{"formula": "Ta2O5 model cluster TaO(OH)2-OTaO(OH)2 at the second transition state of its tantalum–oxygen bond scission by H3PO4 in aqueous medium", "case": "1 further explicit water, etchant at 1 mol/L, a path on which the metal first binds the new group; at this point: Ta-O forms and H transfer", "xc": "B3LYP-D4/C-PCM", "d(Ta–O) for the bond to the leaving group [Å]": 1.943, "modulus of the imaginary frequency ωi [cm^-1]": 792, "interatomic distance r(Ta-O) for the developing bond [Å]": 2.550, "∠(incoming group···central atom–leaving group) [degrees]": 85}